Calculated properties

We ran r²SCAN+rVV10 on a CuInP2S6-type monolayer of AgBiP2Se6 in its polar form (the polar form is taken with its dipole pointing up, doped by two symmetric gates, carriers at 300 K, atoms held fixed) (remark: not checked against measurements; rough if the carriers fill a light pocket) and found that its E$_{F}$ relative to the VBM (p$_{s}$ = 10×10¹³ cm⁻²) is -20 meV, its E$_{F}$ relative to the VBM (p$_{s}$ = 3×10¹³ cm⁻²) is 26 meV, its E$_{F}$ relative to the VBM (p$_{s}$ = 1×10¹³ cm⁻²) is 58 meV, its E$_{F}$ relative to the CBM (n$_{s}$ = 1×10¹³ cm⁻²) is 6 meV and its E$_{F}$ relative to the CBM (n$_{s}$ = 3×10¹³ cm⁻²) is 57 meV.